Relaxed structures from a DFT study of Fe on Zn's site in Zn4SeS3 (P-43m)

They can include metastable forms and reference structures, such as a clean host or a free molecule. Learned potentials proposed many of the starting structures, and made any amorphous part.

A periodic cell (FeS36Se12Zn47, charge -1, atomic moments summing to 2.8 μB), relaxed in r2SCAN:
96
Lattice="5.4591 10.9182 5.4591 5.4591 5.4591 -10.9182 -5.4591 10.9182 -5.4591" pbc="T T T"
Se 0.025 16.405 -16.35
Fe 1.424 17.804 -14.951
S 2.722 16.386 -13.653
S -0.001 13.653 -13.645
Zn 1.426 15.004 -12.334
Zn 4.035 17.752 -12.34
S 2.734 8.2 -10.914
Se 0.005 10.926 -10.912
S 2.73 13.645 -10.917
Se -0.002 16.384 -10.923
S 2.724 19.11 -10.924
Zn 4.086 9.503 -9.477
Zn 1.413 12.325 -9.509
Zn 6.861 12.307 -9.514
Zn -1.397 14.988 -9.528
Zn 4.052 14.978 -9.53
Zn 1.399 17.777 -9.529
Zn 6.867 17.772 -9.509
Zn 4.047 20.433 -9.535
Zn 6.864 23.245 -9.511
S 2.734 5.462 -8.183
S 5.47 8.183 -8.194
S -2.726 10.925 -8.18
S 2.722 10.924 -8.18
S 5.452 13.65 -8.193
S 0.002 13.653 -8.203
S 2.73 16.383 -8.186
S 8.19 16.376 -8.185
S 5.461 19.118 -8.192
S 2.732 21.84 -8.184
Zn 4.08 6.897 -6.877
Zn 1.389 9.526 -6.855
Zn 6.829 9.504 -6.878
Zn 4.055 12.317 -6.856
Zn 1.389 14.979 -6.868
Zn 6.852 14.977 -6.866
Zn 4.063 17.784 -6.861
Zn 1.394 20.438 -6.863
Zn 4.069 23.248 -6.859
Zn -1.415 12.361 -6.837
Zn 9.545 17.757 -6.83
Zn 6.866 20.439 -6.85
Se 0.003 5.467 -5.453
S -2.728 8.193 -5.456
S 2.715 8.192 -5.457
Se -0.006 10.924 -5.46
S 8.181 13.648 -5.464
S 2.723 13.651 -5.46
Se 0.012 16.391 -5.461
Se 5.457 16.382 -5.457
S 2.732 19.114 -5.458
Se 5.453 10.928 -5.445
S -2.735 13.642 -5.446
Zn 4.047 9.517 -4.069
Zn 1.386 12.318 -4.058
Zn 6.864 12.322 -4.056
Zn -1.419 14.962 -4.089
Zn 4.053 14.979 -4.064
Zn 9.539 15.001 -4.09
Zn 1.403 17.784 -4.051
Zn 6.877 17.78 -4.057
Zn 1.407 6.865 -4.046
Zn -1.417 9.547 -4.031
Zn 4.057 20.454 -4.05
S 0.003 2.74 -2.722
S -2.724 5.464 -2.724
S 2.737 5.467 -2.734
S -0.001 8.186 -2.727
S 5.457 8.192 -2.734
S 2.728 10.923 -2.729
S -0.008 13.65 -2.732
S 5.457 13.652 -2.726
S -2.731 16.371 -2.731
S 2.733 16.381 -2.725
S -0.005 19.108 -2.732
S 5.458 19.107 -2.735
Zn 1.442 4.043 -1.373
Zn -1.383 6.855 -1.381
Zn 4.059 6.861 -1.4
Zn 1.388 9.518 -1.404
Zn 4.054 12.323 -1.396
Zn 1.382 14.973 -1.411
Zn 6.863 14.992 -1.401
Zn -1.416 17.774 -1.415
Zn 4.057 17.788 -1.388
Zn 1.371 20.463 -1.373
Se 0.007 5.449 0.007
S 2.724 8.192 -0.001
Se 0.006 10.92 0.007
Se 5.46 10.924 0
S 8.183 13.648 0.001
S 2.724 13.657 0.003
Se -0.002 16.384 -0.001
Zn 4.055 9.52 1.398
Zn 6.861 12.322 1.419
Zn 4.066 14.978 1.407

A periodic cell (FeS36Se12Zn47, charge +1, atomic moments summing to 4.5 μB), relaxed in r2SCAN:
96
Lattice="5.4591 10.9182 5.4591 5.4591 5.4591 -10.9182 -5.4591 10.9182 -5.4591" pbc="T T T"
Zn 1.371 14.946 -12.297
Se 0.005 10.915 -10.919
S 2.732 13.646 -10.923
Se 0.005 16.375 -10.913
S 2.734 19.102 -10.912
Zn 4.04 9.528 -9.546
Zn 1.404 12.309 -9.514
Zn -1.413 14.967 -9.526
Zn 4.056 14.98 -9.52
Zn 1.404 17.776 -9.504
Zn 4.072 20.441 -9.514
S 5.481 8.158 -8.209
S 2.74 10.911 -8.186
S -0.007 13.646 -8.189
S 5.459 13.648 -8.193
S 2.728 16.373 -8.188
S 5.457 19.099 -8.186
S 2.735 21.829 -8.192
S 5.46 24.56 -8.193
Zn 1.393 9.509 -6.874
Zn -1.377 12.282 -6.886
Zn 4.069 12.318 -6.858
Zn 1.394 14.977 -6.86
Zn 6.851 14.976 -6.864
Zn 4.059 17.771 -6.856
Zn 1.389 20.434 -6.87
Zn 6.85 20.432 -6.869
Zn 4.056 23.222 -6.858
Zn 4.035 6.824 -6.835
Zn 6.892 9.528 -6.842
Se 0.006 5.454 -5.459
S 2.731 8.188 -5.467
Se 0.007 10.917 -5.457
Se 5.475 10.914 -5.468
S 2.725 13.643 -5.469
S 8.197 13.656 -5.461
Se 5.464 16.376 -5.461
S 2.721 19.108 -5.467
S 8.188 19.098 -5.458
Se -5.419 10.95 -5.426
S -2.746 13.622 -5.441
Se -0.006 16.372 -5.45
Zn 1.406 6.85 -4.056
Zn -1.377 9.489 -4.089
Zn 4.064 9.519 -4.069
Zn 1.416 12.317 -4.056
Zn 4.054 14.974 -4.076
Zn 1.415 17.775 -4.052
Zn 6.85 17.775 -4.056
Zn 4.058 20.427 -4.078
Fe -4.038 12.331 -4.044
Zn 6.872 12.319 -4.048
Zn -1.38 14.993 -4.028
Zn 9.501 14.958 -4.038
S -2.75 10.936 -2.751
S 2.732 5.449 -2.721
S -0.002 8.188 -2.729
S 5.452 8.184 -2.735
S 2.736 10.913 -2.735
S 0.009 13.645 -2.728
S 5.457 13.651 -2.742
S -2.72 16.384 -2.72
S 2.732 16.369 -2.73
S 8.19 16.378 -2.737
S 0.004 19.116 -2.726
S 5.452 19.107 -2.732
S 2.727 21.833 -2.735
Zn 1.369 4.07 -1.42
Zn -1.407 6.851 -1.41
Zn 4.061 6.858 -1.396
Zn 1.403 9.523 -1.406
Zn -1.37 12.339 -1.374
Zn 4.069 12.312 -1.407
Zn 1.41 14.983 -1.39
Zn 6.849 14.969 -1.409
Zn -1.378 17.782 -1.383
Zn 4.07 17.759 -1.409
Zn 1.431 20.411 -1.424
Se 0.006 5.462 0.006
S 2.727 8.188 -0.004
Se 0.004 10.916 0.002
Se 5.461 10.915 0
S 2.738 13.639 -0.007
S 8.191 13.647 -0.012
Se 0.01 16.379 0.007
S 2.734 19.1 -0.004
Zn 1.411 6.867 1.409
Zn 4.058 9.517 1.388
Zn 1.411 12.326 1.407
Zn 6.866 12.314 1.383
Zn 4.052 14.974 1.385
Zn 1.412 17.769 1.407
S 2.738 10.914 2.734
S 5.464 13.639 2.72
S 2.733 16.368 2.73
Zn 4.042 12.338 4.036

A periodic cell (FeS18Se6Zn23, charge +1, net moment 5 μB), relaxed in HSE06 with forces of up to 0.12 eV/Å left:
48
Lattice="-5.4591 -5.4591 5.4591 -5.4591 5.4591 5.4591 -5.4591 0 -10.9182" pbc="T T T"
Zn -6.877 -1.414 -9.496
S -8.19 -0.009 -8.184
Zn -6.878 1.372 -6.843
Se -10.913 0 -5.457
Se -5.467 -0.005 -5.459
S -8.184 2.731 -5.463
Se -10.883 -5.43 -5.424
S -8.21 -2.753 -5.438
Fe -9.504 -4.05 -4.054
Zn -9.519 1.401 -4.06
Zn -6.841 -1.388 -4.023
S -10.891 -2.757 -2.757
S -8.192 0.006 -2.734
S -2.717 0.009 -2.717
S -10.92 2.733 -2.724
Zn -6.839 -4.034 -1.385
Zn -14.956 -1.413 -1.415
Zn -9.479 -1.392 -1.383
Zn -4.06 -1.388 -1.398
Zn -12.3 1.37 -1.423
Zn -6.852 1.399 -1.396
Zn -9.538 4.042 -1.377
S -8.188 -2.742 0.01
Se -10.91 -0.003 -0.012
Se -5.455 0.003 0.003
S -8.181 2.735 -0.009
Zn -9.521 -4.065 1.412
Zn -12.288 -1.418 1.375
Zn -6.858 -1.39 1.398
Zn -9.502 1.398 1.394
Zn -4.074 1.402 1.408
Zn -6.862 4.071 1.399
S -10.92 -2.727 2.731
S -5.458 -2.741 2.718
S -13.671 0.019 2.697
S -8.182 0.005 2.732
S -10.906 2.721 2.726
S -5.462 2.746 2.737
Zn -6.872 -4.03 4.049
Zn -4.097 -1.391 4.039
Zn -9.517 -1.39 4.053
Zn -6.858 1.405 4.059
S -8.2 -2.736 5.462
Se -10.923 0 5.452
S -8.181 2.743 5.455
Zn -6.876 -1.389 6.823
Zn -9.515 1.4 6.84
S -8.187 -0.008 8.182

A periodic cell (FeS18Se6Zn23, net moment 4 μB), relaxed in HSE06:
48
Lattice="-5.4591 -5.4591 5.4591 -5.4591 5.4591 5.4591 -5.4591 0 -10.9182" pbc="T T T"
Zn -6.86 1.398 -6.857
S -8.178 -2.709 -5.476
Se -5.444 0.004 -5.468
S -8.19 2.725 -5.464
Se -10.912 5.456 -5.452
Zn -6.851 -1.384 -4.069
Zn -9.517 1.395 -4.061
Fe -9.49 -4.047 -4.036
S -10.93 -2.71 -2.724
S -5.464 -2.723 -2.734
S -8.183 0.004 -2.727
S -2.726 -0.003 -2.728
S -10.919 2.726 -2.734
S -5.449 2.723 -2.731
Zn -6.852 -4.06 -1.398
Zn -9.525 -1.387 -1.396
Zn -4.059 -1.401 -1.398
Zn -12.314 1.397 -1.405
Zn -6.855 1.402 -1.397
Zn -9.52 4.043 -1.394
S -8.189 -2.728 -0.009
Se -10.923 0.003 0.009
Se -5.46 -0.005 -0.002
S -8.187 2.723 0.008
Zn -9.509 -4.062 1.397
Zn -12.308 -1.416 1.395
Zn -6.857 -1.402 1.398
Zn -9.521 1.399 1.406
Zn -4.06 1.4 1.392
Zn -6.856 4.058 1.401
S -5.459 -2.73 2.734
S -13.632 -0.03 2.742
S -8.189 -0.003 2.727
S -2.726 0.008 2.721
S -5.456 2.726 2.726
Zn -6.854 -4.064 4.065
Zn -9.517 -1.401 4.06
Zn -4.059 -1.385 4.05
Zn -6.859 1.399 4.056
Zn -4.065 4.062 4.059
S -8.182 -2.728 5.46
Se -10.917 -0.006 5.46
Se -5.46 0.004 5.455
S -8.189 2.724 5.458
Zn -6.865 -1.384 6.858
Zn -9.525 1.401 6.857
Zn -6.859 4.06 6.852
S -8.197 0.008 8.189

A periodic cell (FeS18Se6Zn23, charge -1, net moment 3 μB), relaxed in HSE06:
48
Lattice="-5.4591 -5.4591 5.4591 -5.4591 5.4591 5.4591 -5.4591 0 -10.9182" pbc="T T T"
Zn -6.845 1.429 -6.873
Zn -9.482 -1.404 -6.848
S -8.184 -2.724 -5.47
Se -5.453 0.005 -5.469
S -8.191 2.73 -5.455
Se -10.9 -5.442 -5.445
Zn -6.876 -1.408 -4.098
Zn -9.52 1.4 -4.063
Fe -9.492 -4.035 -4.033
Zn -12.304 -1.404 -4.024
S -10.927 -2.724 -2.727
S -5.469 -2.727 -2.731
S -13.652 0.006 -2.72
S -8.189 -0.003 -2.732
S -2.731 -0.005 -2.738
S -10.911 2.729 -2.735
S -5.448 2.72 -2.734
Zn -6.878 -4.089 -1.419
Zn -9.554 -1.408 -1.418
Zn -4.061 -1.406 -1.408
Zn -12.328 1.43 -1.385
Zn -6.862 1.395 -1.407
Zn -9.497 4.075 -1.419
S -8.186 -2.726 -0.011
Se -10.923 0.004 0.006
Se -5.455 -0.003 -0.002
S -8.191 2.716 0.006
Zn -9.514 -4.063 1.382
Zn -12.334 -1.384 1.419
Zn -6.859 -1.407 1.397
Zn -9.533 1.397 1.404
Zn -4.042 1.401 1.393
Zn -6.856 4.052 1.397
S -5.462 -2.722 2.735
S -13.641 -0.012 2.734
S -8.188 -0.003 2.732
S -2.721 0.006 2.718
S -5.454 2.72 2.723
Zn -6.836 -4.091 4.078
Zn -9.519 -1.406 4.066
Zn -6.852 1.397 4.066
Zn -4.083 4.078 4.084
S -8.177 -2.725 5.454
Se -10.912 0.001 5.468
Se -5.459 -0.009 5.456
S -8.196 2.723 5.459
Zn -6.832 4.078 6.831
Zn -9.519 1.401 6.877

A periodic cell (FeS18Se6Zn23, charge +2, net moment 2 μB), relaxed in HSE06:
48
Lattice="-5.4591 -5.4591 5.4591 -5.4591 5.4591 5.4591 -5.4591 0 -10.9182" pbc="T T T"
Zn -6.875 -1.396 -9.466
Zn -6.909 1.376 -6.83
S -8.197 -2.761 -5.472
Se -5.46 -0.009 -5.476
S -8.19 2.734 -5.454
Se -10.873 -5.403 -5.411
Se -10.914 -0.028 -5.45
Zn -9.518 1.393 -4.067
Fe -9.468 -4.002 -3.981
Zn -6.843 -1.41 -4.031
S -10.95 -2.753 -2.753
S -8.191 -0.016 -2.747
S -2.703 -0.009 -2.706
S -10.905 2.732 -2.736
S -5.457 2.714 -2.738
Zn -6.826 -4.018 -1.395
Zn -14.931 -1.385 -1.403
Zn -9.495 -1.406 -1.402
Zn -4.056 -1.391 -1.384
Zn -12.288 1.379 -1.439
Zn -6.856 1.393 -1.403
Zn -9.523 4.036 -1.39
S -8.206 -2.756 -0.013
Se -10.913 -0.007 -0.022
Se -5.466 0.003 0.007
S -8.175 2.734 -0.009
Zn -9.509 -4.076 1.422
Zn -12.275 -1.429 1.377
Zn -6.875 -1.397 1.385
Zn -9.491 1.39 1.388
Zn -4.089 1.406 1.412
Zn -6.852 4.063 1.4
S -5.469 -2.736 2.714
S -13.637 -0.014 2.703
S -8.179 -0.005 2.735
S -2.747 -0.001 2.739
S -10.892 2.728 2.717
S -5.453 2.758 2.766
Zn -6.894 -3.998 4.043
Zn -9.527 -1.399 4.04
Zn -4.102 -1.405 4.034
Zn -6.862 1.406 4.062
Se -10.919 0.003 5.444
S -8.216 -2.733 5.461
S -8.158 2.756 5.471
Zn -6.912 -1.39 6.824
Zn -9.518 1.417 6.839
S -8.193 0.014 8.175

A periodic cell (FeS18Se6Zn23, charge +2, net moment 4 μB), relaxed in HSE06:
48
Lattice="-5.4591 -5.4591 5.4591 -5.4591 5.4591 5.4591 -5.4591 0 -10.9182" pbc="T T T"
Zn -6.875 -1.409 -9.489
Zn -6.882 1.373 -6.842
Se -10.915 -0.007 -5.453
Se -5.467 -0.011 -5.458
S -8.183 2.732 -5.465
Se -10.897 -5.437 -5.436
S -8.209 -2.757 -5.436
Fe -9.502 -4.053 -4.05
Zn -9.513 1.424 -4.058
Zn -6.83 -1.395 -4.029
S -10.893 -2.759 -2.756
S -13.643 -0.006 -2.732
S -8.188 -0.006 -2.734
S -2.724 -0.006 -2.724
S -10.917 2.73 -2.727
Zn -6.83 -4.016 -1.382
Zn -14.954 -1.406 -1.414
Zn -9.485 -1.398 -1.383
Zn -4.051 -1.393 -1.396
Zn -12.294 1.378 -1.416
Zn -6.857 1.425 -1.403
Zn -9.534 4.046 -1.378
S -8.189 -2.743 0.007
Se -10.901 -0.01 -0.008
Se -5.47 -0.008 -0.004
S -8.178 2.738 -0.005
Zn -9.522 -4.064 1.408
Zn -12.289 -1.415 1.375
Zn -6.865 -1.404 1.4
Zn -9.497 1.406 1.395
Zn -4.078 1.415 1.409
Zn -6.856 4.072 1.399
S -10.919 -2.728 2.725
S -5.457 -2.742 2.722
S -13.663 0.02 2.706
S -8.175 -0.006 2.735
S -2.745 -0.01 2.728
S -10.897 2.724 2.726
S -5.464 2.741 2.741
Zn -6.885 -4.026 4.036
Zn -4.091 -1.399 4.04
Zn -9.522 -1.396 4.051
Zn -6.869 1.425 4.054
Se -10.916 -0.002 5.448
S -8.201 -2.74 5.457
S -8.178 2.74 5.463
Zn -6.889 -1.397 6.83
Zn -9.512 1.406 6.847

A periodic cell (FeS18Se6Zn23, charge -2, net moment 2 μB), relaxed in HSE06:
48
Lattice="-5.4591 -5.4591 5.4591 -5.4591 5.4591 5.4591 -5.4591 0 -10.9182" pbc="T T T"
Zn -6.847 1.378 -6.891
Zn -9.508 -1.375 -6.823
S -8.197 -2.746 -5.503
Se -5.435 -0.04 -5.493
S -8.169 2.733 -5.524
Se -10.843 0.066 -5.384
Zn -6.858 -1.479 -4.122
Fe -9.497 -4.016 -4.042
Zn -12.261 -1.379 -4.035
Zn -9.33 1.536 -3.879
S -10.948 -2.752 -2.728
S -8.196 -0.172 -2.735
S -2.72 -0.003 -2.712
S -10.979 2.735 -2.728
Zn -7.101 1.605 -1.648
Zn -9.424 3.99 -1.483
Zn -6.882 -4.059 -1.42
Zn -9.575 -1.479 -1.386
Zn -4.107 -1.361 -1.384
Zn -12.328 1.388 -1.376
Se -5.552 0.1 -0.102
S -8.167 -2.738 0.026
Se -16.358 0.008 0.008
Se -10.946 -0.043 0.037
S -8.215 2.733 0.101
Zn -4.085 1.378 1.345
Zn -9.501 -4.1 1.372
Zn -6.826 -1.354 1.363
Zn -1.405 -1.384 1.361
Zn -9.537 1.354 1.427
Zn -6.852 4.053 1.433
Zn -12.399 -1.48 1.512
S -10.801 -2.721 2.717
S -5.464 -2.699 2.727
S -13.647 0.04 2.733
S -2.758 -0.001 2.692
S -10.902 2.715 2.739
S -5.447 2.709 2.725
S -8.147 0.006 2.757
Zn -6.829 -4.071 4.078
Zn -9.467 -1.398 4.082
Zn -6.815 1.392 4.108
S -8.222 2.732 5.441
S -8.153 -2.723 5.479
Se -10.916 -0.005 5.466
Zn -9.527 1.41 6.873
S -8.197 0.004 8.176
Zn -9.536 -1.384 9.519

A periodic cell (FeS18Se6Zn23, charge -4), relaxed in HSE06 with forces of up to 0.14 eV/Å left:
48
Lattice="-5.4591 -5.4591 5.4591 -5.4591 5.4591 5.4591 -5.4591 0 -10.9182" pbc="T T T"
Zn -6.778 -1.291 -9.496
Zn -6.884 1.397 -6.863
Zn -9.446 -1.471 -6.742
Se -5.421 0.013 -5.456
S -8.239 2.726 -5.491
S -8.226 -2.803 -5.366
Se -10.933 -0.011 -5.409
Se -10.757 -5.271 -5.243
Zn -6.887 -1.429 -4.085
Zn -9.547 1.483 -4.025
Fe -9.266 -3.809 -3.718
S -11.134 -2.865 -2.869
S -8.144 0.139 -2.77
S -10.998 2.711 -2.685
S -5.432 2.72 -2.708
S -2.68 -0.006 -2.639
Zn -7.432 -3.647 -2.064
Zn -9.144 -1.943 -2.104
Zn -4.037 -1.412 -1.357
Zn -6.862 1.453 -1.378
Zn -9.492 4.024 -1.416
Zn -15.046 -1.291 -1.288
Zn -12.348 1.375 -1.242
Se -10.81 -0.134 -0.13
Se -5.476 -0.005 0.044
S -8.171 2.715 0.079
S -8.162 -2.698 0.189
Zn -12.28 -1.385 1.336
Zn -9.464 -4.058 1.438
Zn -9.576 1.306 1.351
Zn -4.066 1.423 1.438
Zn -6.817 4.127 1.378
Zn -6.878 -1.41 1.511
S -13.728 -0.204 2.608
S -2.795 -0.028 2.744
S -10.791 2.763 2.693
S -5.451 -2.719 2.817
S -8.195 0.032 2.81
S -5.473 2.769 2.775
Zn -9.616 -1.338 4.119
Zn -6.859 1.42 4.125
Zn -6.789 -4.088 4.198
S -8.257 -2.707 5.447
Se -11.051 0.131 5.365
S -8.17 2.758 5.538
Zn -6.942 -1.389 6.933
Zn -9.614 1.378 6.852
S -8.268 0.048 8.219

A periodic cell (FeS18Se6Zn23, charge -4, net moment 2 μB), relaxed in HSE06:
48
Lattice="-5.4591 -5.4591 5.4591 -5.4591 5.4591 5.4591 -5.4591 0 -10.9182" pbc="T T T"
Zn -6.813 -1.318 -9.535
Zn -6.859 1.298 -6.777
S -8.175 -2.72 -5.655
S -8.244 2.726 -5.5
Se -11.016 -0.081 -5.355
Se -10.82 -5.317 -5.339
Se -5.568 -0.139 -5.308
Zn -4.106 1.325 -4.056
Zn -9.572 1.442 -4.089
Fe -9.164 -3.71 -3.725
Zn -7.277 -1.818 -3.696
S -11.086 -2.776 -2.664
S -2.703 -0.015 -2.721
S -8.194 0.217 -2.716
S -10.943 2.75 -2.743
Zn -7.312 -3.668 -1.874
Zn -9.117 -1.838 -1.857
Zn -12.262 1.364 -1.393
Zn -6.796 1.429 -1.357
Zn -4.046 -1.342 -1.332
Zn -9.576 4.067 -1.333
Se -10.832 -0.092 -0.1
S -8.174 2.73 0.02
Se -5.359 0.116 0.092
S -8.194 -2.747 0.181
Zn -12.303 -1.399 1.316
Zn -9.529 1.351 1.338
Zn -6.835 4.106 1.346
Zn -6.816 -1.342 1.361
Zn -3.638 1.887 1.768
S -10.921 -2.727 2.69
S -5.461 -2.714 2.688
S -13.64 -0.21 2.748
S -8.162 0.027 2.716
S -2.76 -0.049 2.753
S -10.707 2.714 2.765
S -5.567 2.777 2.797
Zn -6.774 -4.114 4.032
Zn -9.6 -1.315 3.991
Zn -4.133 -1.387 4.074
Zn -6.874 1.373 4.125
S -8.21 -2.716 5.185
Se -11.008 0.088 5.358
S -8.167 2.759 5.506
Zn -9.574 1.392 6.796
Zn -7.184 -1.642 7.036
S -8.258 0.081 8.193
Zn -9.584 -1.325 9.549

A periodic cell (FeS18Se6Zn23, charge -3, net moment 1 μB), relaxed in HSE06:
48
Lattice="-5.4591 -5.4591 5.4591 -5.4591 5.4591 5.4591 -5.4591 0 -10.9182" pbc="T T T"
Zn -6.806 -1.334 -9.503
Zn -6.898 1.376 -6.854
Zn -9.475 -1.456 -6.766
Se -5.397 0.028 -5.478
S -8.228 2.72 -5.495
S -8.154 -2.752 -5.43
Se -10.934 0.002 -5.422
Se -10.802 -5.316 -5.266
Zn -6.844 -1.4 -4.081
Zn -9.536 1.465 -4.034
Fe -9.373 -3.849 -3.691
S -11.205 -2.71 -2.774
S -8.134 0.121 -2.785
S -10.966 2.715 -2.695
S -5.424 2.703 -2.703
S -2.686 -0.027 -2.637
Zn -7.442 -3.638 -2.009
Zn -9.131 -1.916 -2.001
Zn -4.058 -1.42 -1.357
Zn -6.862 1.441 -1.377
Zn -9.477 4.018 -1.411
Zn -15.037 -1.307 -1.307
Zn -12.301 1.355 -1.289
Se -10.783 -0.132 -0.14
Se -5.484 -0.01 0.048
S -8.174 2.716 0.064
S -8.151 -2.709 0.23
Zn -12.214 -1.439 1.302
Zn -9.576 1.317 1.35
Zn -4.079 1.416 1.434
Zn -6.815 4.132 1.369
Zn -9.452 -4.072 1.465
Zn -6.877 -1.394 1.534
S -13.61 -0.255 2.647
S -2.785 -0.03 2.746
S -10.82 2.755 2.691
S -5.458 -2.728 2.826
S -8.205 0.048 2.809
S -5.47 2.772 2.766
Zn -9.624 -1.324 4.115
Zn -6.865 1.438 4.108
Zn -6.815 -4.093 4.184
S -8.27 -2.714 5.441
Se -11.054 0.14 5.369
S -8.187 2.748 5.534
Zn -9.626 1.38 6.849
Zn -7.001 -1.344 6.865
S -8.268 0.062 8.219

A periodic cell (FeS18Se6Zn23, charge -3, net moment 3 μB), relaxed in HSE06 with forces of up to 0.16 eV/Å left:
48
Lattice="-5.4591 -5.4591 5.4591 -5.4591 5.4591 5.4591 -5.4591 0 -10.9182" pbc="T T T"
Zn -6.826 -1.346 -9.501
Zn -9.492 -1.424 -6.796
Zn -6.9 1.375 -6.835
S -8.121 -2.702 -5.499
S -8.23 2.738 -5.492
Se -10.934 0.007 -5.419
Se -5.42 0.017 -5.448
Se -10.842 -5.363 -5.318
Zn -6.864 -1.411 -4.025
Zn -9.535 1.485 -4.039
Fe -9.325 -3.845 -3.77
S -8.146 0.158 -2.775
S -11.199 -2.712 -2.75
S -10.968 2.724 -2.698
S -5.422 2.71 -2.698
S -2.698 -0.025 -2.644
Zn -7.417 -3.612 -2.006
Zn -9.113 -1.909 -2.002
Zn -6.862 1.459 -1.373
Zn -9.495 4.005 -1.377
Zn -4.044 -1.421 -1.35
Zn -15.041 -1.329 -1.334
Zn -12.287 1.34 -1.313
Se -10.79 -0.132 -0.129
Se -5.486 -0.016 0.038
S -8.175 2.713 0.081
S -8.157 -2.719 0.239
Zn -12.223 -1.432 1.32
Zn -9.559 1.306 1.359
Zn -4.083 1.413 1.415
Zn -6.817 4.132 1.377
Zn -9.465 -4.073 1.466
Zn -6.88 -1.4 1.529
S -13.604 -0.263 2.706
S -2.784 -0.011 2.735
S -10.784 2.752 2.693
S -5.457 -2.728 2.824
S -8.195 0.036 2.816
S -5.471 2.754 2.755
Zn -9.622 -1.322 4.122
Zn -6.868 1.438 4.111
Zn -6.832 -4.092 4.161
S -8.26 -2.713 5.44
Se -11.057 0.136 5.378
S -8.194 2.734 5.544
Zn -6.989 -1.353 6.872
Zn -9.63 1.37 6.854
S -8.268 0.052 8.219

A periodic cell (FeS18Se6Zn23, charge +3, net moment 1 μB), relaxed in HSE06:
48
Lattice="-5.4591 -5.4591 5.4591 -5.4591 5.4591 5.4591 -5.4591 0 -10.9182" pbc="T T T"
Zn -6.881 -1.402 -9.457
Zn -6.916 1.355 -6.835
S -8.211 -2.749 -5.467
Se -5.461 -0.008 -5.472
S -8.205 2.718 -5.456
Se -10.88 -5.398 -5.4
Zn -9.532 1.386 -4.059
Fe -9.446 -4.028 -3.981
Zn -6.857 -1.413 -4.021
S -10.94 -2.762 -2.764
S -8.189 -0.011 -2.727
S -2.708 -0.013 -2.696
S -10.917 2.726 -2.731
S -5.461 2.708 -2.73
Zn -6.829 -4.029 -1.381
Zn -14.926 -1.397 -1.409
Zn -9.486 -1.421 -1.396
Zn -4.052 -1.392 -1.383
Zn -12.296 1.362 -1.435
Zn -6.86 1.408 -1.387
Zn -9.531 4.009 -1.373
S -8.212 -2.765 -0.004
Se -10.916 -0.018 -0.006
Se -5.473 -0.019 0.008
S -8.18 2.729 0.008
Zn -9.514 -4.084 1.441
Zn -12.292 -1.458 1.378
Zn -6.88 -1.411 1.395
Zn -9.487 1.395 1.406
Zn -4.104 1.424 1.413
Zn -6.865 4.064 1.411
S -5.476 -2.748 2.715
S -13.638 -0.024 2.725
S -8.189 -0.025 2.735
S -2.771 0.003 2.725
S -10.903 2.722 2.724
S -5.464 2.765 2.778
Zn -6.901 -4.004 4.05
Zn -9.535 -1.403 4.044
Zn -4.117 -1.407 4.021
Zn -6.886 1.412 4.044
S -8.227 -2.736 5.469
Se -10.915 -0.015 5.462
Se -5.47 -0.018 5.458
S -8.153 2.754 5.472
Zn -6.912 -1.394 6.819
Zn -9.523 1.431 6.837
S -8.206 0.014 8.165

A periodic cell (FeS18Se6Zn23, charge +3, net moment 3 μB), relaxed in HSE06:
48
Lattice="-5.4591 -5.4591 5.4591 -5.4591 5.4591 5.4591 -5.4591 0 -10.9182" pbc="T T T"
Zn -6.873 -1.401 -9.481
Zn -6.885 1.382 -6.841
Se -5.477 -0.017 -5.453
S -8.191 2.721 -5.465
Se -10.905 -5.446 -5.436
S -8.215 -2.767 -5.43
Se -10.919 -0.008 -5.448
Fe -9.517 -4.061 -4.053
Zn -9.52 1.431 -4.053
Zn -6.851 -1.403 -4.028
S -10.899 -2.769 -2.755
S -13.642 -0.007 -2.726
S -8.204 -0.011 -2.737
S -2.731 -0.012 -2.721
S -10.93 2.722 -2.724
S -5.475 2.731 -2.736
Zn -6.846 -4.036 -1.385
Zn -14.952 -1.398 -1.403
Zn -9.501 -1.405 -1.39
Zn -4.054 -1.418 -1.391
Zn -12.302 1.383 -1.41
Zn -6.874 1.409 -1.406
Zn -9.547 4.043 -1.384
S -8.2 -2.742 0.003
Se -10.904 -0.014 -0.003
Se -5.477 -0.008 0.003
S -8.191 2.738 -0.01
Zn -9.527 -4.072 1.415
Zn -12.309 -1.419 1.373
Zn -6.873 -1.434 1.412
Zn -9.507 1.401 1.403
Zn -4.076 1.411 1.418
Zn -6.866 4.044 1.414
S -5.455 -2.746 2.736
S -13.672 0.017 2.708
S -8.181 -0.011 2.74
S -2.744 -0.011 2.74
S -10.912 2.724 2.73
S -5.454 2.739 2.753
Zn -6.883 -4.039 4.05
Zn -4.087 -1.399 4.05
Zn -9.52 -1.429 4.054
Zn -6.876 1.427 4.059
S -8.196 -2.745 5.471
Se -10.917 -0.007 5.451
S -8.176 2.738 5.477
Zn -6.887 -1.397 6.843
Zn -9.511 1.405 6.858
